Calculated properties

We ran HISS on the Rh_{Hf} defect in m-HfO2 (spin state with total moment 1 μB for defect charge -4 and 0 μB for defect charge -5) (remark: one charge is never the lowest (negative U); the host also self-traps holes; such values missed their lab check) and found that its luminescence band width at 0 K for capture of a hole by the defect with charge -5 is 0.43 eV.